RPBE predicts that Si substituting for Sc at the Σ3 (112)[1-10] symmetric tilt grain boundary in L12 Al3Sc (0.61 solute atoms per nm²) (remark: not checked against measurements) has a segregation energy from the same sort of site in bulk Al3Sc (negative if bound) (most stable site) of -1.80 eV.